Calculated properties

compound & space group & theory & S–O nearest-neighbor distance [Å] & V–O nearest-neighbor distance [Å] & K–O nearest-neighbor distance [Å] \\
\hline
rhombohedral KO8S2V & R-3, No. 148 & r²SCAN+U & 1.45 & 2.01 & 2.89 \\